r²SCAN run on orthorhombic Ti₃WAl₈ (Amm2), substitutional manganese on the titanium site (Mn_Ti) (site 2 of 3), 1 out of 9 finished: substitutional energy = 1.03 eV